[HSE06] Br2F8LiMo2NaO2 in P-1: calculated minimum direct energy gap = 2.22 eV